Simulation summary

We ran r²SCAN+rVV10 on the etch step (*Ge)2(*GeH)Ge• + PF5(g) → (*Ge)2(*GeH)GeF + PF4(g) (the dangling bond taking F from PF5) on H/Ge(100)-(2×1) with H-Ge-Ge-H dimers (simulation cell of 1.28 nm²) (remark: a state is metallic, and so sensitive to the k-mesh; other bonds change too; so low a frequency is only rough) and found that its lower bound on the transition state's imaginary frequency is 119 cm-1.

When the reaction O-SiH2(NHtBu)* + NH3 → O-SiH(NH2)(NHtBu)* + H2 (co-reactant's ligand exchange; following O-H* + SiH2(NHtBu)2 → O-SiH2(NHtBu)* + tBuNH2; the grafted Si is bonded to one O of the surface) on α-cristobalite SiO2(101) with 4.9 single silanols per nm² (1.63 nm² cell) is calculated with r²SCAN+rVV10, the lower bound on the transition state's imaginary frequency is 551 cm-1.